monoclinic HfO2, magnesium–carbon defect pair (Mg(Hf)–C(O)), charge state 0, 3-fold coordinated O site, C1 symmetry by PBEsol at r2SCAN's lattice => C–O bond length at the defect 1.321 Å
alpha-quartz SiO2, potassium–carbon defect pair (K(i)–C(O)), C1-symmetric defect with net charge +2 by r2SCAN => C–O bond length at the defect 1.524 Å, net integrated spin magnetization 1 Bohr magnetons